DFT results

[HSE06 on r2SCAN geometries] amorphous InGaZnO_x (In/Ga/Zn molar ratio 3/2/1), O atom (bonded to 2 In and 2 Ga; 3.90 Å from the defect) at interstitial H (charge +1; as a hydroxyl; nearest metals Zn at 2.3 Å, Ga at 2.4 Å, In at 2.6 Å, Ga at 3.0 Å and In at 3.0 Å) (remark: such values missed their lab check; a learned potential made the glass): quadrupole coupling C_Q of ¹⁷O = -2.04 MHz
[r²SCAN] a-Ga-Zn-O (cation ratio Ga:Zn = 1:2), O atom (bonded to 2 Ga and 1 Zn at 1.83 to 1.88 Å), quenched sample no. 5, free of defects (remark: such values missed their lab check; a learned potential made the glass): quadrupole coupling C_Q of ¹⁷O = 5.79 MHz, field-gradient asymmetry η = 0.54
[HSE06 on r2SCAN geometries] a-In-Zn-O (cation ratio In:Zn = 1:3), O atom (bonded to 1 In and 3 Zn; 2.90 Å from the defect) at an O vacancy (charge 0; the missing O was bonded to 2 In and 1 Zn; nearest metals Zn at 1.2 Å, In at 1.9 Å, In at 2.1 Å, Zn at 3.2 Å and Zn at 3.4 Å) (remark: such values missed their lab check; a learned potential made the glass; the sign means little, as η is near 1): quadrupole coupling C_Q of ¹⁷O = -1.19 MHz
[HSE06 on r2SCAN geometries] a-In-Ga-O (cation ratio In:Ga = 3:1), O atom (bonded to 3 In and 1 Ga; 3.95 Å from the defect) at interstitial H (charge +1; as a hydroxyl; nearest metals In at 2.7 Å, In at 2.7 Å, In at 2.8 Å, In at 2.9 Å and In at 3.0 Å) (remark: such values missed their lab check; a learned potential made the glass; includes a lasting rearrangement of the glass): quadrupole coupling C_Q of ¹⁷O = -0.89 MHz
[HSE06 on r2SCAN geometries] amorphous InGaZnO_x (In/Ga/Zn molar ratio 1/1/4), O atom (bonded to 4 Zn; 3.53 Å from the defect) at an O vacancy holding one H (charge -1; as H on metal; the missing O was bonded to 1 Ga and 2 Zn; nearest metals Ga at 1.6 Å, Zn at 1.7 Å, Zn at 2.3 Å, Zn at 3.1 Å and Zn at 3.2 Å) (remark: such values missed their lab check; a learned potential made the glass; metals trap two of the electrons, and in HSE06 such forms are almost never as stable as charge +1): quadrupole coupling C_Q of ¹⁷O = 0.71 MHz
[r²SCAN] amorphous In-Ga-Zn oxide (In:Ga:Zn = 1:3:6), O atom (neighbours Ga at 1.90 Å (which has 5 O), Zn at 1.91 Å (3 O), Zn at 2.08 Å (5 O), In at 2.63 Å (7 O); 2.97 Å from the defect) at interstitial H (charge -1; as H on metal; nearest metals Zn at 1.6 Å, Zn at 1.8 Å, Ga at 2.5 Å, Zn at 3.1 Å and In at 3.2 Å) (remark: such values missed their lab check; a learned potential made the glass; usually not the lowest form at this charge): quadrupole coupling C_Q of ¹⁷O = -4.20 MHz, field-gradient asymmetry η = 0.81
[r²SCAN] amorphous InGaZnO_x (In/Ga/Zn molar ratio 3/1/1), O atom (bonded to 2 In and 2 Ga at 1.85 to 2.33 Å), quenched sample no. 8, free of defects (remark: such values missed their lab check; a learned potential made the glass): quadrupole coupling C_Q of ¹⁷O = 1.98 MHz, field-gradient asymmetry η = 0.61
[HSE06 on r2SCAN geometries] a-Ga-Zn-O (cation ratio Ga:Zn = 1:1), O atom (bonded to 2 Ga and 1 Zn; 2.87 Å from the defect) at interstitial H (charge -1; as H on metal; nearest metals Zn at 1.6 Å, Zn at 1.7 Å, Ga at 3.2 Å, Ga at 3.2 Å and Ga at 3.5 Å) (remark: such values missed their lab check; a learned potential made the glass; usually not the lowest form at this charge; includes a lasting rearrangement of the glass): quadrupole coupling C_Q of ¹⁷O = 5.19 MHz
[r²SCAN] amorphous In-Ga-Zn oxide (In:Ga:Zn = 1:4:1), O atom (bonded to 1 Ga and 3 Zn at 1.84 to 2.16 Å), defect-free, quenched sample 8 (remark: such values missed their lab check; a learned potential made the glass; the sign means little, as η is near 1): quadrupole coupling C_Q of ¹⁷O = -3.37 MHz, field-gradient asymmetry η = 0.95
[LAK on r2SCAN geometries] amorphous In-Zn oxide (In:Zn = 1:5), O atom (bonded to 3 In and 1 Zn; 3.39 Å from the defect) at an O vacancy (charge 0; the missing O was bonded to 1 In and 3 Zn; nearest metals In at 2.1 Å, Zn at 2.2 Å, Zn at 2.5 Å, Zn at 2.7 Å and Zn at 3.1 Å) (remark: such values missed their lab check; a learned potential made the glass; it may ionize in a larger cell; the sign means little, as η is near 1): quadrupole coupling C_Q of ¹⁷O = 2.26 MHz
[LAK on r2SCAN geometries] a-In-Ga-O (cation ratio In:Ga = 1:2), O atom (bonded to 2 In and 2 Ga; 3.01 Å from the defect) at an O vacancy holding one H (charge +1; as H on metal; the missing O was bonded to 3 Ga; nearest metals Ga at 1.9 Å, Ga at 2.3 Å, Ga at 2.7 Å, Ga at 2.9 Å and Ga at 2.9 Å) (remark: such values missed their lab check; a learned potential made the glass): quadrupole coupling C_Q of ¹⁷O = 3.82 MHz
[LAK on r2SCAN geometries] a-In-Zn-O (cation ratio In:Zn = 5:1), O atom (bonded to 3 In and 1 Zn; 2.97 Å from the defect) at an O vacancy (charge +2; the missing O was bonded to 4 In; nearest metals In at 1.8 Å, In at 2.4 Å, In at 2.9 Å, In at 3.0 Å and Zn at 3.2 Å) (remark: such values missed their lab check; a learned potential made the glass): quadrupole coupling C_Q of ¹⁷O = -2.71 MHz
[r²SCAN] amorphous InGaZnO_x (In/Ga/Zn molar ratio 1/2/1), O atom (bonded to 3 Ga; 2.51 Å from the defect) at an O vacancy with one H 3.3 Å away (charge -1; as H on metal; the missing O was bonded to 2 Ga and 1 Zn; the metals nearest to the vacant site are In at 1.5 Å, Ga at 1.8 Å, Zn at 2.1 Å, In at 3.2 Å and Ga at 3.3 Å) (remark: such values missed their lab check; a learned potential made the glass; metals trap two of the electrons, and in HSE06 such forms are almost never as stable as charge +1): quadrupole coupling C_Q of ¹⁷O = 5.75 MHz, field-gradient asymmetry η = 0.15
[r²SCAN] non-crystalline InGaZnO₄ formed by cooling at 3 kelvin per picosecond, O atom (bonded to 2 In, 1 Ga and 1 Zn at 1.96 to 2.47 Å), quenched sample no. 6, free of defects (remark: such values missed their lab check; a learned potential made the glass): quadrupole coupling C_Q of ¹⁷O = 5.61 MHz, field-gradient asymmetry η = 0.50
[HSE06 on r2SCAN geometries] amorphous In-Ga-Zn oxide (In:Ga:Zn = 2:1:3), O atom (bonded to 1 In, 1 Ga and 2 Zn at 1.88 to 2.20 Å), defect-free, quenched sample 4 (remark: such values missed their lab check; a learned potential made the glass): quadrupole coupling C_Q of ¹⁷O = -3.30 MHz
[LAK on r2SCAN geometries] amorphous Ga-Zn oxide (Ga:Zn = 2:1), O atom (bonded to 3 Ga and 1 Zn; to 2 Ga and 1 Zn without the defect; 3.48 Å from the defect) at an O vacancy holding one H (charge -1; as H on metal; the missing O was bonded to 3 Ga; nearest metals Ga at 1.7 Å, Ga at 1.8 Å, Ga at 2.2 Å, Zn at 2.9 Å and Ga at 3.1 Å) (remark: such values missed their lab check; a learned potential made the glass; metals trap two of the electrons): quadrupole coupling C_Q of ¹⁷O = 2.64 MHz